crystal, symmetry, system, functional, result, experimental value
VW2B4, Immm, (015) surface plane, r²SCAN, workfunction 4.73 eV, -
Zn2SbI, I-42d, -, HSE, calculated Eg (direct) 2.06 eV, -
DyZn5, P6/mmm, -, r²SCAN, crystallographic density Dx 8.23 g cm⁻³; formation energy ΔEcp relative to the most competing phases -4 meV atom⁻¹; total density of states (TDOS) at EF 0.29 per eV per atom, -
Zr2Mo2C3, R-3m, -, linear response in r2SCAN, electron-phonon coupling constant λ 0.74, -
Ba3Sn2, P43212, (100) surface plane, r2SCAN+rVV10, surface formation energy 0.71 J/m², -
Rb2PtC2, P-3m1, -, "Meep, on r2SCAN with the gap of HSE06", WGP extinction ratio at λ = 193 nm 14.4 dB; TM transmittance of the wire grid at 193 nm 31 %, -
Nb8InC4, C2/m, -, r²SCAN, room-temperature resistivity 67.8 micro-ohm cm, -
α-germanium telluride, R3m, -, "r2SCAN+rVV10, Reuss's bound at 300 K", r2SCAN-calculated K_Reuss at 300 K 31.8 GPa, bulk modulus 49.9 GPa